Calculated properties

r2SCAN+rVV10 predicts that Si2Cl6 adsorbed on an amorphous HfO2 surface carrying 6.7 F per nm² (not dissociated, surface concentration 0.84E14 cm-2) (remark: not checked against measurements; one small patch, and a learned potential made the glass; the surface is metastable, as it has a lower form; at best metastable, as a reacted form is lower in r2SCAN+rVV10) has an adsorption energy (negative if bound) of -1.09 eV.
rev-vdW-DF2 predicts that adsorbed AlI3 on IrAl(110) (mixed Al/Ir termination, F precoverage 9.8 nm⁻²) (1.02 nm² surface supercell) (remark: this method missed its lab check on clean surfaces; the surface itself rearranges; the layer rearranges into a higher form than its reference, and a lower one may exist; an adsorbate has partly split; it may split as it lands; a ligand has nearly left the adsorbed molecule; the layer has a lower arrangement that the search missed; the search may have missed a lower arrangement of the layer; may include a further rebuilding of the surface) has an adsorption energy E_ads (negative = bound) of -3.44 eV.
rev-vdW-DF2 predicts that Zr(NMe2)4 adsorbed on bare TiN(111), ending in Ti (not dissociated, surface concentration 0.68E14 cm-2) (remark: the same calculation in r2SCAN+rVV10 missed its lab check; at best metastable, as a reacted form is lower in r2SCAN+rVV10) has an adsorption energy (negative if bound) of -3.36 eV.
r2SCAN+rVV10//rev-vdW-DF2 predicts that chd adsorbed on Ru(0001) precovered with 0.6 cymene per nm² (1.59 nm² cell, chd: 1,3-cyclohexadiene, cymene: p-cymene) (remark: the same calculation in rev-vdW-DF2 missed its lab check on clean surfaces) has an adsorption energy E_ads (negative = bound) of -2.53 eV.
rev-vdW-DF2//r2SCAN+rVV10 gives MeOH adsorbed on bare amorphous Al2O3 (not dissociated, surface concentration 0.90E14 cm-2) (remark: not checked against measurements; one small patch, and a learned potential made the glass; at best metastable, as a reacted form is lower in r2SCAN+rVV10) an adsorption energy (negative if bound) of -1.35 eV.
rev-vdW-DF2 gives CoCp2 adsorbed on bare Pd(111) (not dissociated, surface concentration 0.95E14 cm-2) (remark: the same calculation in r2SCAN+rVV10 missed its lab check; partly dissociated, with a bond stretched by over 18%) an adsorption energy (negative if bound) of -1.87 eV.
rev-vdW-DF2 predicts that SiH2I2 adsorbed on Ni/Si-terminated NiSi(111) precovered with 1.9 (EtCp) per nm² (1.54 nm² cell) (remark: this method missed its lab check on clean surfaces) has an adsorption energy E_ads (negative = bound) of -1.00 eV.
r2SCAN+rVV10//rev-vdW-DF2 predicts that atomic Cl adsorbed on Si-terminated PtSi(011) (axes b < a < c) precovered with 15.8 Si per nm² (1.58 nm² cell) (remark: the same calculation in rev-vdW-DF2 missed its lab check on clean surfaces; the surface itself rearranges; the layer rearranges into a lower form than its reference; the search may have missed a lower arrangement of the layer) has an adsorption energy E_ads (negative = bound) of -3.78 eV and an adsorption energy penalty vs. the clean surface (positive = weaker binding) of 0.22 eV.
RPBE//rev-vdW-DF2 gives CH3C(CH2)CH3 adsorbed on Al/Cu-terminated η2-CuAl(001) (axes b < c < a) (remark: the same calculation in rev-vdW-DF2 missed its lab check) an adsorption energy E_ads (negative = bound) of -0.22 eV and a formation energy relative to CH4(g) and H2(g) of 3.46 eV.
HSE06-D3//r2SCAN+rVV10 predicts that CoCp(CO)2 adsorbed on bare bixbyite In2O3(111) (not dissociated, surface concentration 0.56E14 cm-2) (remark: not checked against measurements) has an adsorption energy (negative if bound) of -1.23 eV.
RPBE//rev-vdW-DF2 predicts that Si3H8_ad on the Si termination of tetragonal WSi2(112) already bearing O adatoms at an areal density of 12.9 nm⁻² (1.24 nm² surface supercell) (remark: the same calculation in rev-vdW-DF2 missed its lab check on clean surfaces; the surface itself rearranges; it may split as it lands; may include a further rebuilding of the surface) has an adsorption energy E_ads (negative = bound) of 0.40 eV and an adsorption energy penalty vs. the clean surface (positive = weaker binding) of 0.12 eV.
ωB97M-V//r2SCAN+rVV10 gives atomic N on the α-cristobalite SiO2(101) surface carrying 4.9 NH2 per nm² (coverage of 0.61 × 10¹⁴ cm⁻²) (remark: not checked against measurements; the surface is metastable, as it has a lower form; at best metastable, as a reacted form is lower in r2SCAN+rVV10) an adsorption energy (negative if bound) of -0.18 eV and an adsorption energy with respect to 1/2 N2(g) of 4.83 eV.
RPBE//rev-vdW-DF2 gives TaBr5/Si-terminated TaSi2(10-12) with an I precoverage of 6.5 nm⁻² (1.53 nm² surface supercell) (remark: the same calculation in rev-vdW-DF2 missed its lab check on clean surfaces; the surface itself rearranges; an adsorbed state may be short-lived; the search may have missed a lower arrangement of the layer) an adsorption energy E_ads (negative = bound) of 0.34 eV.
rev-vdW-DF2 gives ScI3_ad on the mixed Al–Sc termination of Al3Sc(111) already covered by Sc adatoms at an areal density of 10.3 nm⁻² (1.16 nm² surface supercell) (remark: this method missed its lab check on clean surfaces; an adsorbed state may be short-lived; it may split as it lands) an adsorption energy E_ads (negative = bound) of -4.35 eV and an adsorption energy penalty vs. the clean surface (positive = weaker binding) of -0.75 eV.
RPBE//rev-vdW-DF2 predicts that SiH4 adsorbed on Si-terminated C54-TiSi2(111) precovered with 15.4 F per nm² (1.36 nm² cell) (remark: the same calculation in rev-vdW-DF2 missed its lab check on clean surfaces; the surface itself rearranges; the layer rearranges into a lower form than its reference; the layer has a lower arrangement that the search missed; may include a further rebuilding of the surface) has an adsorption energy E_ads (negative = bound) of 0.16 eV.
ωB97M-V//r2SCAN+rVV10 predicts that N2 on anatase TiO2(101) after fluorination to 5.2 terminal and 5.2 bridging F per nm² (not dissociated, surface concentration 0.86E14 cm-2) (remark: not checked against measurements) has an adsorption energy (negative if bound) of -0.14 eV.